Simulation summary

Calculations on YPdSb (F-43m) with HSE06+D3 yield a net magnetic moment μ of 0.0 μ_B/atom. Calculations on LuPt2Si (Pnma) with DFT (r2SCAN) yield a net magnetic moment μ of 0.0 μ_B/atom. With r2SCAN+rVV10, we obtain for Tl2CdSnSe4 (I-42m) a net magnetic moment μ of 0.0 μ_B/atom. Calculations on fluorite-type ScH2 (Fm-3m) with DFT (r2SCAN) yield a net magnetic moment μ of 0.0 μ_B/atom. With DFT (r2SCAN), we obtain for RbCeTe2 (R-3m) a net magnetic moment μ of 0.0 μ_B/atom. Calculations on KScO2 (R-3m) with DFT (r2SCAN) yield a net magnetic moment μ of 0.0 μ_B/atom. With DFT (r2SCAN), we obtain for Na2Zn(CO3)2 (R-3m) a net magnetic moment μ of 0.0 μ_B/atom. Calculations on LiCdSb (F-43m) with HSE06+D3 yield a net magnetic moment μ of 0.0 μ_B/atom.